Calculations on a Ba1 Ge1 O6 Os1(11-20) slab [P312] (10.3 Å thick film) with r2SCAN+rVV10 yield a valence band maximum below the vacuum level of 5.61 eV.